DFT results

| compound | symmetry | lab value | theory | result |
|---|---|---|---|---|
| α-titanium nitride bromide | - | - | r²SCAN+D4, averaged at 300 K | average hole effective mass 0.40 m₀ |
| F4FeI2Tl3 | P4/mmm, tetragonal | - | r²SCAN, averaged at 300 K | average hole effective mass 0.76 m₀ |
| Cd2MgP2 | P-3m1, trigonal | - | r²SCAN, averaged at 300 K | average hole effective mass 0.54 m₀ |
| Ge2I2Te | P-3m1, trigonal | - | r²SCAN+D4, averaged at 300 K | average hole effective mass 0.43 m₀ |
| AlSe3Si | R-3, rhombohedral | - | r²SCAN+rVV10, averaged at 300 K | average hole effective mass 0.97 m₀ |
| GeI4MgSb2 | P3m1, trigonal | - | a calculation of effective masses (r²SCAN on HSE06+D3's structure, without spin-orbit coupling) | average hole effective mass 1.13 m₀; electron DOS mass 0.94 m₀; lightest principal electron mass 0.30 m₀; heaviest principal electron mass 1.36 m₀; splitting between the lowest and next conduction bands at the conduction band minimum 0.29 eV; hole density-of-states effective mass 0.99 m₀ |
| BaCaSn | Pnma, orthorhombic | - | r²SCAN+rVV10, averaged at 300 K | average hole effective mass 0.82 m₀ |
| LuCuSeS | P3m1 | - | r²SCAN, averaged at 300 K | average hole effective mass 0.50 m₀ |
| Li2CaGeO4 (lithium calcium germanate) | I-42m, tetragonal | - | r²SCAN, averaged at 300 K | average hole effective mass 2.86 m₀ |
| AgGaO2 | Pna21 | - | r²SCAN, averaged at 300 K | average hole effective mass 6.35 m₀ |
| double perovskite Ba2YBiO6 | Fm-3m | - | r²SCAN, averaged at 300 K | average hole effective mass 2.20 m₀ |
| Br2CsGeI | Amm2, orthorhombic | - | r²SCAN+rVV10, averaged at 300 K | average hole effective mass 0.11 m₀ |
| ErISe | Pmmn, orthorhombic | - | r²SCAN, averaged at 300 K | average hole effective mass 0.77 m₀ |
| anatase titanium dioxide | I41/amd, tetragonal | hole mass = 0.8 m_e (anatase) | r²SCAN, averaged at 300 K | average hole effective mass 1.74 m₀ |
| Al2Ga3P3S3 | Pmm2, orthorhombic | - | r²SCAN, averaged at 300 K | average hole effective mass 1.31 m₀ |
| CaGa2P2 | P63/mmc, hexagonal | - | r²SCAN, averaged at 300 K | average hole effective mass 0.20 m₀ |